First-principles data

compound, theory, remark, log10 of the forward rate coefficient in s⁻¹ at 200 °C, log10 of the forward rate coefficient in s⁻¹ at 300 °C, log10 of the forward rate coefficient in s⁻¹ at 400 °C, base-10 logarithm of the per-site reverse rate constant in s⁻¹ at 300 °C and unit coverages
surface reaction Si(CH3)(OC(CF3)(CHC(CF3)(O)))(ads) → SiOC(CF3)(CHC(CF3)(O))(ads) + CH3(ads) on Ru(0001), harmonic transition-state theory on optB88-vdW//rev-vdW-DF2, the same calculation in rev-vdW-DF2 missed its lab check on barriers, 0.8, 2.8, 4.3, 6.6